Compound, Space group, System, Theory, Remark, Result
HfTa3C4, "Pm-3m, No. 221", "+3% biaxial strain in the (111) plane, other dimensions held", PBEsol, -, average DOS within approximately ±0.2 eV of the Fermi level 0.303 states/eV per atom
TiSSe, "P-3m1, No. 164", on the lattice of HfSSe, LDA, -, average DOS within approximately ±0.2 eV of the Fermi level 0.316 states/eV per atom
HfCoGe2Si2, R3m, -, PW91, -, average DOS within approximately ±0.2 eV of the Fermi level 0.297 states/eV per atom
PbSiGe2, "Pmm2, No. 25", -1.6% uniaxial strain along [100], TPSS, -, average DOS within approximately ±0.2 eV of the Fermi level 0.079 states/eV per atom
TaVN2, "Imm2, No. 44", -, PBEsol, -, average DOS within approximately ±0.2 eV of the Fermi level 0.095 states/eV per atom
AlBSb2, "R3m, No. 160", +1.5% biaxial strain in the (0001) plane, r²SCAN, "doubtful: the average over energy may be far from the value at the Fermi level itself, and can even change the other way", average DOS within approximately ±0.2 eV of the Fermi level 0.022 states/eV per atom
NbTi, "Pm-3m, No. 221", -, rVV10, -, average DOS within approximately ±0.2 eV of the Fermi level 2.110 states/eV per atom; mean Fermi speed 3.645 10⁵ m/s
Li3Ag, "Fm-3m, No. 225", -, TPSS, -, average DOS within approximately ±0.2 eV of the Fermi level 0.361 states/eV per atom; mean Fermi speed 7.757 10⁵ m/s